Formula  Space group  System  Method  Remark  Result
vertical ZrNI/BiBrTe heterostructure of monolayers  -  -  r2SCAN+rVV10 with HSE06 band edges  this method failed a lab check: barrier for holes  valence-band edge of BiBrTe above that of ZrNI -0.444 eV
Sr8AuP5  I-4  Au-197 Moessbauer spectrometry  r2SCAN+rVV10  -  Mössbauer quadrupole splitting of gold -0.18 mm/s; electric field gradient Vzz at Au -1.71 ×10²¹ V/m²; Au-site field-gradient asymmetry parameter 0.00